- Y4Ir2Au (space group R-3m): r2SCAN meta-GGA unscreened plasma energy of the conduction electrons 4.25 eV, minimum unscreened ħω_p over polarizations 4.02 eV, first (lowest) plasmon energy 11.69 eV, localized surface plasmon resonance quality factor −ε1/ε2 at 633 nm 0.02, solar absorptivity of the opaque material 47 %, daylight transmittance of a 10 nm film 34 %